With r2SCAN, we obtain for the (10-11) surface of Sc2AsP (P63/mmc) a surface energy σ of 1.36 J m⁻².
Calculations on NiGeSe (010) (Pca2$_1$) (no spin) with r2SCAN yield a surface energy σ of 0.60 J m⁻².